Simulation summary

DFT (PBEsol) run on orthorhombic Sc4TaP3N2 (Imm2, #44) (remark: doubtful: the cell and its end members may not have kept one structure) finished: energy of mixing from Sc4TaN5 and Sc4TaP5 in the Immm structure = 254.1 meV/atom